Computed values

formula	space group	system	method	electron effective mass [m_e]
Pb₂SnI₆	P3m1, No. 156	(0001)-plane biaxial strain: +3%	DFT (LDA)	0.35
Tl₂Y₂S₃O	Pm, No. 6	(001)-plane biaxial strain: -2%	DFT-PBE	0.66